tetragonal ordered Mg0.5Cd0.5Te [P-4m2] (-1.6% axial strain in the [001] direction) was studied in PET-OMat-S (machine-learned potential), where its atomic volume equals 35.3 A^3/atom.

Within PBE, Ga2Al3P3As2 [R3m] (-1.5% biaxial strain in the (0001) plane) is found to have an atomic volume of 21.4 A^3/atom.